We ran TM on v_O (q = 0) (next to 1 V) in VNbW2O10 [No. 99] (periodic cell with 28 atoms) and found that its calculated widest band gap in the vicinity of the Fermi level is 2.306 eV and its calculated ε(lowest unoccupied) − ε(highest occupied) is 0.000 eV.